Compound, Space group, System, Theory, Result
NiSn2, "Pnma, #62", -, r2SCAN, cell length a 5.059 Å; unit-cell parameter b 4.069 Å; length of lattice vector c 11.70 Å; ρ 8.169 g/cc; average nearest-neighbor distance 2.602 Å; minimum interatomic distance 2.575 Å
Sn2PtS4Se2, -, "neutral Sn vacancy (next to 3 S and 3 Se) in a sheet, 27-atom cell", HSE06, calculated largest Eg near the Fermi energy 1.306 eV; calculated highest occupied to lowest unoccupied eigenvalue gap 1.306 eV